* polar Pca2₁ phase of Hf0.5Zr0.5O2 with 6.25 cat.% Y and Cl on 3.12% of anion sites, stress-free, Hf15Zr15Y2O62Cl2 SQS supercell, one configuration: LDA ε_r^S (static, mean) 23.0, static dielectric tensor component ε_11 at fixed strain, with 1 along the long axis a 20.4, low-frequency dielectric constant along [010], clamped cell 24.8, κ along the polar axis c (static, fixed strain) 23.8
* tetragonal P42/nmc Hf0.5Zr0.5O2 with C occupying 1.56% of anion sites and compensating V_O on 1.56% of O sites, stress-free, Hf16Zr16CO62 SQS supercell, one configuration: LDA (remark: the same calculation in r2SCAN+rVV10 missed its lab check; the cell is held, and may deform if free) ε_r^S (static, mean) 45.9, smallest principal value of ε_r^S (static) 20.4, intermediate principal static dielectric constant at constant strain 56.1, highest principal static k value at fixed strain 61.3